RbPSe2S (space group Immm) by r2SCAN+rVV10 shifted to the HSE06 gap → refractive index at long wavelengths 2.22, electronic permittivity 4.93, refractive index at 589 nm 2.41, birefringence at long wavelengths 0.361, birefringence at 589 nm 0.538, onset of direct absorption at 1 per μm 2.29 eV